Simulation summary

gas-phase reaction TaCl → Ta + Cl | a collision-limit estimate on CCSD(T)//PBE0-D3(BJ) (remark: not checked against measurements; spin-orbit coupling is treated only roughly; a ground state's spin is unsure; a large T1 diagnostic; the program warned about an electronic state) | maximum possible log10 k∞ at 200 °C, k∞ in s⁻¹: -29.5 | maximum possible log10 k∞ at 300 °C, k∞ in s⁻¹: -21.8 | maximum possible log10 k∞ at 400 °C, k∞ in s⁻¹: -16.4
alpha-Al2O3 (R-3c), Cd on Al's site, charge +1, spin 1, about C3 symmetry, nucleus: O with 3 Al at 1.84 to 1.96 Å and 1 Cd at 2.04 Å, 2.8 Å from the atom with the most spin, mean of 3 alike | PBEsol on HSE06 geometries | ¹⁷O A_iso: -8.27 MHz | ¹⁷O anisotropic HFCC A_aniso (A∥ = A_iso + 2A_aniso): -16.9 MHz | ¹⁷O NQCC: -4.25 MHz | spin density integrated over the atom's Voronoi cell: 0.201 electrons
aminated monoclinic HfO2(001), with 3.8 bridging NH2 and 3.8 bridging OH per nm², band of the symmetric Hf-N stretch of NH bonded to two Hf and Mo (mixed with the antisymmetric Hf-O stretch of O bonded to two Hf and Mo; one mode per cell) at the reacting site after the step N-H* + MoO2Cl2 → N-MoO2Cl* + HCl, 1.1 nm² cell | DFT (PBEsol) (remark: not checked against measurements; the product may have lower forms; less sure, as it couples to atoms that were held; rough, from few k-points) | IR intensity per cell summed over both in-plane directions: 440 km/mol
amorphous ternary oxide containing indium and zinc in a mole ratio of 1 to 1, O atom (bonded to 3 In and 1 Zn at 1.93 to 2.29 Å), defect-free, quenched sample 7 | HSE06 on r²SCAN geometries (remark: such values missed their lab check; a learned potential made the glass) | ¹⁷O C_Q: 2.36 MHz
titanium nitride (Fm-3m), yttrium atom occupying a titanium lattice site (YTi) | PBEsol on r²SCAN geometries (remark: not checked against measurements) | solution energy of Y relative to bulk Y and bulk Ti: 1.67 eV
zinc-blende gallium phosphide, phosphorus monovacancy (VP), net spin 0 μB at charge +3 and 1 μB at charge +2 | r2SCAN meta-GGA (remark: one charge is never the lowest (negative U); one charge would lose its carrier to a band; such barriers missed their lab check, and real ones can be far lower) | classical barrier for hole capture at charge state +2 (configuration-coordinate diagram): 0.13 eV | ΔEb for h⁺ capture (Marcus), initial charge state +2: 0.13 eV
surface reaction Mo((CH₃)₃CN)2(N(CH₃)₂)2* -> Mo((CH₃)₃CN)(N(CH₃)₂)2* + (CH₃)₃CN* on CH₃/Mo(321) at 5.4 CH₃ per nm², 1.67 nm² cell | harmonic transition-state theory on rev-vdW-DF2 (remark: this method missed its lab check on clean surfaces' barriers; the layer rearranges into a higher form than its reference, and a lower one may exist; an adsorbed state may be short-lived; the barrier may be far too high, as the path may not begin at the reactant's lowest pose; the search may have missed a lower arrangement of the layer; no saddle was found on the path; may be too fast, as any rise to the separated fragments isn't counted) | log10 of the forward rate coefficient in s⁻¹ at 200 °C: 5.4 | log10 of the forward rate coefficient in s⁻¹ at 300 °C: 6.6 | log10 of the forward rate coefficient in s⁻¹ at 400 °C: 7.4
adsorbed atomic H on Si-terminated, (112)-oriented tetragonal MoSi₂ predosed with O to a coverage of 7.3 × 10¹⁴ atoms/cm², 1.24 nm² cell | r²SCAN+rVV10//rev-vdW-DF2 (remark: the same calculation in rev-vdW-DF2 missed its lab check on clean surfaces; the surface itself rearranges; the layer rearranges into a lower form than its reference; may include a further rebuilding of the surface) | ΔE_form, H₂(g) reference: -0.03 eV | ΔE_ads relative to the clean surface (positive = weaker adsorption): 0.60 eV
hydroxylated monoclinic ZrO₂(-111) with 4.5 bridging OH per nm², ordered monolayer of the silanetriol C4H12O3Si (O-H* + R-Si(OH)3 → O-Si(OH)2R* + H2O, R = butyl), 2.25 molecules per nm², 1 per cell | BEEF-vdW on rev-vdW-DF2 geometries (remark: not checked against measurements; the silanes aren't cross-linked; protons moved, so the layer isn't quite the equation's product; includes a rearrangement of the surface) | monolayer formation energy per molecule from the uncoated substrate and the vapor (negative values favorable): -1.38 eV
bixbyite indium(III) oxide, oxygen–indium divacancy (VO–VIn), on the In site with 6 O neighbours at a mean 2.19 Å, net spin 1 μB at charge +2 and 0 μB at charge +1 | HSE06 hybrid DFT (remark: one charge is never the lowest (negative U); a lower electronic state was found; such energies were too low in their lab check) | vertical photoionisation energy for electron release from charge state +1: 2.40 eV
SiH2I2 adsorbed on Si-terminated C54-TiSi2(111) precovered with 3.9 (Cp) per nm², 1.82 nm² cell | optB88-vdW//rev-vdW-DF2 (remark: the same calculation in rev-vdW-DF2 missed its lab check on clean surfaces; an adsorbed state may be short-lived; it may split as it lands; a pose with a barely broken bond is lower; the layer has a lower arrangement that the search missed; the clean surface's cell may differ in width; it binds differently on the clean surface) | ΔE_ads relative to the clean surface (positive = weaker adsorption): -0.06 eV
aqueous conversion of [Fe(C6H12NO4)(H2O)2]²⁺ (distorted octahedral, sextet, ligand bound by 2 alcohol OH, 1 amine N and 1 carboxyl O, protonated at coordinated alcohol O ×2) to [Fe(C6H13NO4)(OH)(H2O)3]²⁺ (octahedral, sextet, ligand bound by 1 alcohol OH and 1 carboxyl O, protonated at alcohol O, amine N and coordinated alcohol O), balanced by liquid water; ligand, in any protonation state: bicinate | ωB97M-V/SMD//B3LYP-D4 with no outer waters (remark: not checked against measurements) | ΔG⦵ at 25 °C: 17.0 kJ mol⁻¹
reaction Ni(iPr-dad)2* → Ni(iPr-dad)* + iPr-dad* on Al/Ni-terminated NiAl(110) precovered with 12.2 Al per nm², 1.64 nm² cell, iPr-dad: 1,4-diisopropyl-1,4-diazabutadiene | RPBE//rev-vdW-DF2 (remark: the barrier may be too high, as the path starts above the reactants' lowest state; no saddle was found on the path) | top of the proposed energy profile, with the gas-phase reactant as the zero of energy: 2.28 eV
amorphous SiO2 with 4.1 OH per nm², gain peak (mostly the umbrella of CH3 bonded to Si) in the infrared difference spectrum (after less before, reacting groups only, field normal to the surface, 20 cm-1 line width) of the step O-H* + SiMe3Cl → O-SiMe3* + HCl, 1.5 nm² cell | r²SCAN+rVV10 (remark: such values missed their lab check in r2SCAN+rVV10; one small patch, and a learned potential made the glass; the product may have lower forms) | harmonic frequency ω: 1279 cm⁻¹
amorphous ternary oxide containing indium and gallium in a mole ratio of 3 to 1, Ga atom (neighbours O at 1.84, 1.89, 1.96 and 2.04 Å; H at 1.69 Å; nearest metal In at 3.15 Å; 1.69 Å from the defect) at interstitial H (charge -1; as H on metal; nearest metals Ga at 1.7 Å, In at 2.0 Å, Ga at 2.6 Å, In at 3.6 Å and Ga at 3.7 Å) | r2SCAN meta-GGA (remark: such values missed their lab check; a learned potential made the glass; usually not the lowest form at this charge) | ⁷¹Ga QCC (C_Q): 10.5 MHz | EFG asymmetry parameter η: 0.50
β-silicon carbide, manganese interstitial (Mnᵢ), charge +2, 5 unpaired electrons | DFT (PBEsol) | Mn–C distance to the 4 nearest C neighbors: 1.95 angstrom | Mn–C bond-stretching force constant (4 nearest C neighbours): 12.2 eV/Å² | Mn–Si distance to the 6 nearest Si neighbors: 2.33 angstrom | Mn–Si bond-stretching force constant (6 nearest Si neighbours): 7.4 eV/Å²
an extra Rh atom in phosphosilicate glass with one P to eight Si, charge 0, mean over cells | HSE06 on r²SCAN geometries (remark: not checked against measurements; the glass is a bond-switching model) | barrier to diffuse 10 Å from its lowest-energy site: 1.51 eV
wurtzite-structured Zn₀.₆₇Mg₀.₃₃O(0001) thin film with titanium-terminated TiB₂(0001) top and bottom electrodes shorted together, 8 cation planes thick, ordered alloy with zigzag chains of the rarer cation, AlB2-type TiB2 strained to fit the film, single domain | r²SCAN+rVV10 (remark: not checked against measurements; the electrode is strained by up to 7.3%; an interface reacted) | out-of-plane strain at the film center relative to bulk with the same in-plane lattice parameters: 0.6 %
antiparallel bilayer of CdCl₂ on HfSe₂ halfway between AbC AcB and AbC BaC stacking, sites lettered from the bottom, anions in capitals, strained to a common lattice | RPA@PBEsol on r²SCAN+rVV10 geometries (remark: not checked against measurements; sensitive to the layer spacing, which this method didn't relax) | energy referenced to the AbC AcB stacking order: 13.89 meV per unit cell
the gas-phase dissociative electron attachment e⁻ + MnCp(CO)2(NCMe) → MnCp(CO)(NCMe)⁻ (rearranged) + CO, NCMe: acetonitrile | PBE0-D3(BJ)//ωB97X-D3(BJ) (remark: not checked against measurements; the double hybrid and the other functionals disagree; a ground state's spin is unsure) | thermochemical threshold at 0 K: 0.47 eV
initially bare Al(100), after adsorbing 3.1 I per nm², 1.27 nm² cell | r²SCAN+rVV10 (remark: a rebuilt layer, which a real surface needn't reach; this method missed its lab check on level shifts) | work function: 4.88 eV | Δφ vs. the unmodified surface: 0.46 eV
Si₃H₈* decomposition to SiH₃SiH₂* and SiH₃* over the Si-terminated (210) facet of HfSi (lattice parameters ordered b < c < a) | harmonic transition-state theory on r²SCAN+rVV10//rev-vdW-DF2 (remark: the same calculation in rev-vdW-DF2 missed its lab check on barriers; an adsorbate has partly split) | log10 of the forward rate coefficient in s⁻¹ at 200 °C: 11.9 | log10 of the forward rate coefficient in s⁻¹ at 300 °C: 12.0 | log10 of the forward rate coefficient in s⁻¹ at 400 °C: 12.1 | log10 of the reverse rate constant in s⁻¹ at 300 °C, per site at unit coverages: 6.4
amorphous mixed oxide of indium, gallium and zinc in the atomic proportions 4:1:1, In atom (bonded to 6 O; 3.29 Å from the defect) at an O vacancy with one H 4.1 Å away (charge -1; as H on metal; the missing O was bonded to 3 In and 1 Ga; the metals nearest to the vacant site are In at 1.6 Å, In at 1.7 Å, In at 2.5 Å, In at 3.3 Å and In at 3.4 Å) | HSE06 on r²SCAN geometries (remark: such values missed their lab check, which had only other elements; a learned potential made the glass; it may ionize in a larger cell; metals trap two of the electrons, and in HSE06 such forms are almost never as stable as charge +1) | C_Q (e²qQ/h) of ¹¹⁵In: -242 MHz
NH₂/NH-terminated β-Si₃N₄(0001) (6.0 NH₂ nm⁻², 6.0 NH nm⁻²), band of the scissor of NH2 bonded to Si (one mode per cell) at the reacting site before the step N-HfCl2(NH2)* + NH3 → N-HfCl(NH2)2* + HCl (earlier: HfCl4 binds at N-H and loses Cl as HCl, then NH3 replaces the grafted group's Cl with NH2, releasing HCl), 1.5 nm² cell | rev-vdW-DF2 (remark: such values missed their lab check in r2SCAN+rVV10) | harmonic frequency ω: 1553 cm⁻¹